Q: What does r²SCAN shifted to the HSE06 gap give for Cu3La3Sb4 (I-43d, no. 220)?
A: The direct absorption at 589 nm is 59 per μm and the efficiency of an ideal solar cell 0.5 μm thick by direct absorption is 14.5 %.

Task: estimate the r²SCAN shifted to the HSE06 gap result for SnNa8P4 (Fd-3m, no. 227).
Answer: direct absorption at 589 nm 7.4 per μm and efficiency of an ideal solar cell 0.5 μm thick by direct absorption 31.4 %

Task: estimate the r²SCAN shifted to the HSE06 gap result for LaAuSn (F-43m).
Answer: direct absorption at 589 nm 70 per μm and efficiency of an ideal solar cell 0.5 μm thick by direct absorption 4.2 %

Q: What does r²SCAN shifted to the HSE06 gap give for silver orthovanadate (Ag3VO4) (P-43n, no. 218)?
A: The direct absorption at 589 nm is 0.00 per μm and the efficiency of an ideal solar cell 0.5 μm thick by direct absorption is 10.8 %.